Crystal  Space group  Method  Remark  Result
CaZn2Ge2  Fmmm, orthorhombic  hybrid DFT (HSE06)  -  density of states within about 0.4 eV of the Fermi level 0.207 states/eV per atom; highest zone-centre vibration of the computed cell 256.9 cm⁻¹
Zr2TaNbGe2  Immm, orthorhombic  hybrid DFT (HSE06)  -  density of states within about 0.4 eV of the Fermi level 0.400 states/eV per atom
Hf2ZrCo3Ni3Ga3  Imm2, orthorhombic  AM05  -  density of states within about 0.4 eV of the Fermi level 0.815 states/eV per atom; largest spin moment on one atom 0.000 μB
NiO  P42/mmc, tetragonal  DFT-LDA  -  density of states within about 0.4 eV of the Fermi level 0.515 states/eV per atom
NiAu3Al8  Pm-3m, cubic  optB88-vdW  doubtful  density of states within about 0.4 eV of the Fermi level 0.311 states/eV per atom
ZrTi2CuN  P4/mmm, tetragonal  hybrid DFT (HSE06)  -  density of states within about 0.4 eV of the Fermi level 0.466 states/eV per atom; highest zone-centre vibration of the computed cell 684.0 cm⁻¹
SnHfV2S8  P2/m, monoclinic  BEEF-vdW  -  density of states within about 0.4 eV of the Fermi level 0.532 states/eV per atom; spin polarisation near the Fermi level 72.07 %; largest spin moment on one atom 1.184 μB
Sr2Pd2Mn2Si3Ge  C2, monoclinic  hybrid DFT (HSE06)  -  density of states within about 0.4 eV of the Fermi level 0.340 states/eV per atom; spin polarisation near the Fermi level 14.12 %; largest spin moment on one atom 4.201 μB